Computed values

Task: estimate the r2SCAN+rVV10 result for AlHMe2 adsorbed on Ir(111), with a quarter layer of O in fcc hollows (2×2) (coverage 0.98 per nm², reacted: split into AlCH3 (on Ir and O), H (on Ir) and CH3 (on O), 1 Al-H and 1 Al-C bonds opened) (remark: not checked against measurements; counts from the monomer, though the vapour can be largely dimers).
Answer: reactive adsorption energy relative to the gas-phase molecule (negative = exothermic) -4.54 eV

Task: estimate the r2SCAN+rVV10//rev-vdW-DF2 result for breakdown of CHNH already adsorbed on nickel (111) into CH* and NH* (remark: the same calculation in rev-vdW-DF2 missed its lab check).
Answer: activation energy (E_a) relative to the adsorbed reactant state 0.90 eV

Task: estimate the HSE06 on r2SCAN geometries result for a Zn atom (with a share of the trapped electrons; neighbours O at 1.87 and 1.93 Å; nearest metal In at 2.57 Å; 2.35 Å from the defect) at an O vacancy (charge 0; the missing O was bonded to 1 In, 1 Ga and 2 Zn; nearest metals Zn at 2.1 Å, Ga at 2.2 Å, In at 2.3 Å, Zn at 2.4 Å and Zn at 3.0 Å) in amorphous InGaZnO4 of low density (4.75 g/cm³) (remark: such values missed their lab check; a learned potential made the glass).
Answer: zinc-67 quadrupolar coupling C_Q 47.9 MHz and electric-field-gradient (EFG) asymmetry η 0.48

Q: What does PBE0-D3(BJ)/SMD//B3LYP-D4 give for the Ge–O bond-breaking reaction in aqueous H2PO4⁻ etching of SiGe oxide, modeled by the Ge(OH)3-OSiH3 cluster (3 added explicit waters, c(etchant) = 1 mol/L, along the associative path) (remark: this method missed its lab check)?
A: The complexation free energy at 25 °C (reactant complex minus separated reactants) is 0.8 kJ/mol, the Gibbs free energy change at 25 °C from the separated reactants to transition state 1 (Ge-O bond-forming step) is 23.0 kJ/mol, the ΔG(INT) vs. separated reactants (adduct, 25 °C) is 10.6 kJ/mol, the ΔG(TS2, Ge–O cleavage + H transfer) vs. separated reactants at 25 °C is 30.1 kJ/mol and the G(product complex) − G(separated reactants) at 25 °C is 5.8 kJ/mol.

Task: estimate the r²SCAN result for niobium at the coincidence-lattice interface of molybdenum (110) with the (0001) face of β-phase Si3N4 (Γ = 1/1.05 atoms/nm², 15:2 interface supercell, twisted by 19.5°, Si3N4 lattice strained 3.6% and 1.5%) (remark: this method missed its lab check; an idealized interface, with no sites tried inside the Si3N4).
Answer: ΔW_sep per solute atom (Rice-Wang), solute on the Mo fracture surface, negative for embrittlement 0.42 eV and solute-induced change in work of separation, with the solute on the Mo side after fracture 0.06 J m⁻²

Q: What does HSE give for Sb substituting for Al (Sb_{Al}) in α-aluminium oxide (most stable geometry for each charge state) (remark: not checked against measurements)?
A: The lowest principal value of the elastic dipole tensor for q = +2, E_F = E_VBM (positive = expansive) is 9.7 eV, the intermediate principal value of the elastic dipole tensor (positive = expansive) for charge state +2, Fermi level at the VBM is 9.7 eV and the elastic dipole tensor, max. principal value (q = +2, E_F at VBM, > 0 for expansion) is 24.8 eV.

Q: What does rev-vdW-DF2 give for the reaction W(CH3)2* → W(CH3)* + CH3* on W(110)?
A: The length of the breaking W-C bond in the transition state is 3.33 angstrom, the transition-state imaginary-mode wavenumber with immobile slab atoms, sign dropped is 61 1/cm, the q_Bader(ads) at the TS is -0.74 e and the ZPE correction to the forward barrier is -0.02 eV.

Task: estimate the optB86b-vdW on r2SCAN geometries result for Co substituting for Ta (Co_{Ta}) in Ta2C (ditantalum carbide) in P-3m1, #164 (remark: not checked against measurements).
Answer: defect formation energy of dissolved Co, chemical potentials fixed by bulk Co and bulk Ta 2.51 eV

Task: estimate the harmonic transition-state theory on rev-vdW-DF2 result for the surface reaction HCl(ads) → Cl(ads) + H(ads) on Hf/N-terminated HfN(100) (remark: this method missed its lab check on barriers; the program warned about an electronic state; probably too high; no saddle, as the path falls straight to the products; a reactant or product has no intact minimum).
Answer: log10 of the reverse rate constant in s⁻¹ at 300 °C, per site at unit coverages -7.4

Task: estimate the r²SCAN result for an O atom (bonded to 1 In and 3 Zn; to 1 In and 4 Zn without the defect; 3.83 Å from the defect) at interstitial H (charge -1; as H on metal; nearest metals In at 2.0 Å, In at 2.1 Å, Zn at 2.4 Å, Zn at 2.6 Å and Zn at 2.7 Å) in amorphous In-Zn-O with In:Zn = 1:3 (remark: not checked against measurements; a learned potential made the glass; usually not the lowest form at this charge; without the cell's charged background, about 0.2 eV higher per unit of positive charge; with the core hole its sign may differ).
Answer: initial-state O 1s binding energy relative to the average for oxygen in the defect-free film -0.21 eV and O 1s binding energy shift without final-state effects, relative to the same atom in the absence of the defect -0.14 eV

Task: estimate the r2SCAN-D4//ωB97X-D3(BJ) result for the gas-phase ligand exchange MoCl4 + Zn(C2H5)2 → Mo(C2H5)Cl3 + Zn(C2H5)Cl (remark: not checked against measurements; a lower saddle may exist).
Answer: activation enthalpy at 298 K relative to the separated reactants on the triplet surface -11.4 kJ/mol

Task: estimate the r²SCAN result for Si3Ge in the P-4m2 structure with 2.08% substitution of Ge by Ga (2.5×10²⁰ cm⁻³) (chemically ordered alloy, periodic neutral impurities, r2SCAN lattice of the undoped host, spin-orbit coupling neglected) (remark: the same calculation in HSE06 missed its lab check).
Answer: c-axis optical effective mass of the pure host with the Fermi level rigidly shifted to give the same hole density 0.314 m_0 and rigid-band in-plane (⊥ c) optical effective mass of the undoped host at the same hole density 0.319 m_0